DFT results

With PBEsol, we obtain for MgZn5S6 [C222] a hole effective mass (harmonic mean over directions) of 0.399 m₀ and a median ħω of optical transitions of 6.192 eV.
With r2SCAN, we obtain for Ti [R-3m] an electronic density of states near the Fermi level (within about 0.2 eV) of 1.082 states/eV per atom and an average vF of 2.952 10⁵ m/s.
Calculations on Hf4AlC2Se [P-6m2] with r2SCAN yield a volume per atom of 16.2 Å^3/atom.
With rVV10, we obtain for C6H12N2S4 [P-1] (remark: doubtful) a hole effective mass (harmonic mean over directions) of 1.895 m₀.
With mBEEF, we obtain for Cr3Fe5 [Cmmm] (-2% biaxial strain in the (001) plane) (remark: doubtful) a calculated VBM–CBM gap of 0.00 eV.
With PBEsol, we obtain for W4CuAgGa2 [Pm] (+1.5% biaxial strain in the (001) plane) an electronic density of states near the Fermi level (within about 0.2 eV) of 0.474 states/eV per atom, an energy relative to the unstrained structure of 6.981 meV atom⁻¹ and an average in-plane normal stress (+ tensile, − compressive) of 4.511 GPa.
With BEEF-vdW, we obtain for In4NP3 [Pmm2] a reflectance at 589 nm of 33.00 %, a 589 nm refractive index of 3.431, a k (589 nm) of 0.922, a 193 nm refractive index of 1.402 and a k (193 nm) of 2.370.
Calculations on MoPt3S8 [C2/m] with r2SCAN+rVV10 yield a ΔHf of -0.50 eV per atom.